Computed values

## amorphous SiO2 with 4.1 OH/nm², reaction O-H* + Hf(NMe2)4 → O-Hf(NMe2)3* + HNMe2 (Hf(NMe2)4 = tetrakis(dimethylamido)hafnium) at a full inhibitor layer of tris(dimethylamino)(methyl)silane (bound by SiMe(NMe2)3 + H* → SiC5H15N2* + C2H7N; 1.4 per nm²), less one molecule per cell,, A = 1.45 nm², P = 10 Pa
transition-state theory on optB88-vdW//r²SCAN+rVV10 results
remark: not checked against measurements; an upper limit; one patch of a glass that a learned potential made; the slab has a lower form; with estimated vibrations
log10 of the reaction probability per collision (250 °C): 0.0

## (111)-oriented bixbyite In2O3 with a clean surface, reaction InCl3(THF)* + 3 H* (on O) → In vacancy holding 3 H + InCl3(THF)(g) at a top In atom (originally bonded to 5 O), periodic surface cell, 1.78 nm² in area
ωB97M-V//r²SCAN+rVV10 results
remark: not checked against measurements; a state may be metastable; the last uptake includes an O atom's return to its site
desorption energy of the etch product: 2.91 eV

## elementary step AlH2F* → AlHF* + H* at the Al/Rh-terminated (110) surface of RhAl
RPBE//rev-vdW-DF2 results
remark: this method puts whole depositions too far uphill; a bond is so stretched that an adsorbate may be little more than its pieces
reaction energy (each species adsorbed separately): -0.14 eV

## gaseous AlH2Cp, 10 Pa in a N2 background of 100 Pa
unimolecular rate theory on r²SCAN-D4//PBE0-D3(BJ) results
remark: the same calculation in ωB97M-V missed its lab check on main-group rates
log10 of an upper bound on the total one-step unimolecular decomposition rate in s⁻¹ (100 °C): -15.3
log10 of an upper bound on the total one-step unimolecular decomposition rate in s⁻¹ (200 °C): -9.3
log10 of an upper bound on the total one-step unimolecular decomposition rate in s⁻¹ (300 °C): -5.4
log10 of an upper bound on the total one-step unimolecular decomposition rate in s⁻¹ (400 °C): -2.7
temperature at which an upper bound on the total one-step unimolecular decomposition rate reaches 0.01 s⁻¹: 430 °C

## the transition state of the gas-phase protolysis TiBr4 + HN(CH3)2 → Ti(N(CH3)2)Br3 + HBr, singlet path
ωB97X-D3(BJ) results
Ti-Br distance (breaking bond): 3.41 Å
Ti-Br Mayer bond order (breaking bond): 0.21
H-N distance (breaking bond): 1.37 Å
H-N Mayer bond order (breaking bond): 0.27
Ti-N distance (forming bond): 1.91 Å
Ti-N Mayer bond order (forming bond): 0.96

## dissociative electron attachment to gas-phase CH2SiH3 yielding H⁻ and SiH2CH2, parent molecule: silylmethyl radical
ωB97M-V//ωB97X-D3(BJ) results
remark: not checked against measurements
thermochemical threshold energy at 0 K: 1.62 eV

## TiO2 in the anatase structure with Ti-site substitution of 1 Ce per 8 f.u., relaxed to zero stress
DFT (PBEsol) results
remark: the same calculation in r2SCAN+rVV10 missed its lab check; these methods wrongly put other TiO2 phases below rutile
energy relative to the rutile phase: -58.7 meV per formula unit

## the reaction SiFI2* → SiFI* + I* on Si/Ti-terminated C54-TiSi2(131) (axes a < b < c)
harmonic transition-state theory on RPBE//rev-vdW-DF2 results
remark: the barrier may be far too high, as the path may not begin at the reactant's lowest pose
log10 of the forward rate constant in s⁻¹ (200 °C): 9.9
log10 of the forward rate constant in s⁻¹ (300 °C): 10.3
log10 of the forward rate constant in s⁻¹ (400 °C): 10.5
log10 of the backward rate constant in s⁻¹ (300 °C, per site at unit coverages): 3.8

## gas-phase dissociative ionization e⁻ + Mg(NH2)(NEtMe) → Mg(NH2) + NEtMe⁺ (rearranged) + 2 e⁻
ωB97M-V//ωB97X-D3(BJ) results
remark: not checked against measurements
thermochemical threshold energy at 0 K: 8.21 eV

## the gas-phase dissociative ionization e⁻ + Rh(MeCp)(C2H4)2 → Rh(MeCp)(C2H4) + C2H4⁺ + 2 e⁻
B2GP-PLYP-D3(BJ)//ωB97X-D3(BJ) results
remark: not checked against measurements
thermochemical threshold energy at 0 K: 12.11 eV

## surface reaction SiI3OC(CH3)(CHC(CH3)(O))(ads) → SiI2OC(CH3)(CHC(CH3)(O))(ads) + I(ads) on MnP-type RhSi(011) with Si termination (lattice parameters b < a < c)
rev-vdW-DF2 results
remark: this method missed its lab check
energy of the transition state relative to the gas-phase reactant: -2.18 eV

## low-density a-InGaZnO4 model with ρ = 5.53 g·cm⁻³, Zn atom (bonded to 4 O at 1.91 to 2.09 Å), pristine, quenched model 3
r2SCAN meta-GGA results
remark: such values missed their lab check; a learned potential made the glass; the sign means little, as η is near 1
quadrupole coupling C_Q of ⁶⁷Zn: 28.0 MHz
field-gradient asymmetry η: 0.97

## aqueous Si-Si bond oxidation reaction SiH2(OH)-Si(OH)3 + H2O2 (cluster model of silicon), stepwise oxidative pathway, 1 M etchant, 3 added explicit waters
ωB97M-V/SMD//B3LYP-D4 results
remark: this method missed its lab check; in ωB97M-V/SMD it lies below a neighboring minimum, so is no barrier from that side
Gibbs energy of the first transition state relative to the separated reactants (Si-O forms and 2 H transfers, 25 °C): 72.9 kJ/mol

## beta-Si3N4, substitutional arsenic on the nitrogen site (As(N)), 3-fold Si-coordinated N site, mean distance 1.74 Å, total magnetic moment 1 μB for q = -1 and 0 μB for q = -2, metastable configuration for q = -1
DD-r²SCAN results
remark: one charge is never the lowest (negative U); such values missed their lab check
relaxation energy (charge -1, from the geometry of charge -2): 0.92 eV
Huang Rhys factor (charge -1, from the geometry of charge -2): 21
effective phonon energy (charge -1, along the -1/-2 configuration coordinate): 36 meV
relaxation energy (charge -2, from the geometry of charge -1): 1.06 eV
Huang Rhys factor (charge -2, from the geometry of charge -1): 23
effective phonon energy (charge -2, along the -1/-2 configuration coordinate): 40 meV

## Ag_Mo defect 3.1 Å beneath the Si-terminated surface of tetragonal MoSi2(112)
RPBE on rescaled rev-vdW-DF2 geometries results
remark: the same calculation in rev-vdW-DF2 missed its lab check on pure metals
substitution energy (Ag taken from solid Ag, Mo returned to solid Mo): 3.18 eV
segregation energy (from the like site 5.0 Å deep, negative if this site is favored): -0.55 eV

## surface reaction AlCl2I* → AlCl2* + I* on the Al-terminated γ-TiAl(110) surface
optB88-vdW//rev-vdW-DF2 results
remark: the same calculation in rev-vdW-DF2 missed its lab check; the saddle is mainly another motion than the bond's breaking
activation barrier from the adsorbed reactant: 0.10 eV
energy of the transition state relative to the gas-phase reactant: -2.00 eV

## amorphous Ta2O5 with 4.7 OH/nm², reaction C2H3O2* + H2 → AcOH + H* at a full inhibitor layer of acetic acid (bound by AcOH + OH* → C2H3O2* + H2O; 3.9 per nm²), A = 1.27 nm², P = 10 Pa
transition-state theory on r²SCAN+rVV10 results
remark: this method missed its lab check on layers' densities and losses; one patch of a glass that a learned potential made; the reference surface relaxed to a lower form; the slab has a lower form
log10 of the reaction probability per collision (250 °C): -17.2

## reaction Al(N(CH3)2)2(iPr-amd)* → Al(N(CH3)2)2* + iPr-amd* on Al-terminated θ-CuAl2(001), iPr-amd: N,N'-diisopropylacetamidinate
r²SCAN+rVV10//rev-vdW-DF2 results
remark: this method puts whole depositions too far uphill
reaction energy (each species adsorbed separately): -0.08 eV

## crystalline CuCl2 in C2/m, etch reaction CuCl2(s) + NH3(g) → CuCl2(NH3)(g)
rev-vdW-DF2//r²SCAN+rVV10 results
remark: only r2SCAN+rVV10 has a lab check's verdict
overall reaction energy per atom removed: 0.50 eV

## amorphous Ga-Zn mixed oxide with a molar Ga-to-Zn ratio of 5:1, O atom (bonded to 3 Ga; 2.77 Å from the defect) at interstitial H (charge -1; as a hydroxyl; nearest metals Ga at 2.4 Å, Ga at 2.6 Å, Ga at 2.6 Å, Ga at 2.8 Å and Zn at 2.8 Å)
LAK on r²SCAN geometries results
remark: such values missed their lab check; a learned potential made the glass; it may ionize in a larger cell; metals trap two of the electrons, and in HSE06 such forms are almost never as stable as charge +1; includes a lasting rearrangement of the glass; the sign means little, as η is near 1
quadrupole coupling C_Q of ¹⁷O: 3.55 MHz

## the gas-phase dissociative electron attachment e⁻ + InCpMe → InCp + CH3⁻
ωB97M-V//ωB97X-D3(BJ) results
remark: not checked against measurements
thermochemical threshold energy at 0 K: 0.15 eV

## AlN(0001), with NH2 on three in four of the top Al atoms and NH3 on the rest, reaction N-H* + Si(nPr)(OMe)3 → N-Si(nPr)(OMe)2* + MeOH (Si(nPr)(OMe)3 = trimethoxy(propyl)silane), 1.00 nm² cell, gas at 10 Pa
transition-state theory on HSE06-D3(BJ)//r²SCAN+rVV10 results
remark: r2SCAN+rVV10 missed its lab check on sticking probabilities; a higher saddle may lie on the way; the polar slab has an unscreened field
log10 of the net rate per site in s⁻¹, ignoring competing reactions (150 °C): -14.9
log10 of the net rate per site in s⁻¹, ignoring competing reactions (250 °C): -12.9
log10 of the net rate per site in s⁻¹, ignoring competing reactions (350 °C): -11.6
log10 of the net rate per site in s⁻¹, ignoring competing reactions (450 °C): -10.6

## H-terminated 4H-SiC(0001), reaction H(g) + H* → H2(g) (abstraction by a radical) at a surface Si atom, slab model with a 0.98 nm² lateral cell
r²SCAN+rVV10 results
remark: this method missed its lab check on barriers; no saddle was found
activation barrier (from the start of the path): 0.00 eV
overall barrier (largest rise from any state to a later one, desorption included): 0.03 eV

## neutral Na atom interacting with a neutral Ba atom in vacuum, lowest-energy state found, μ > 0 for Ba(δ+) polarity
scalar-relativistic r²SCAN results
dipole moment (1.8 Å apart): 2.44 D
dipole moment (2 Å apart): 2.16 D
dipole moment (2.2 Å apart): 1.85 D
dipole moment (2.4 Å apart): 1.56 D
dipole moment (2.6 Å apart): 1.34 D
dipole moment (2.8 Å apart): 1.20 D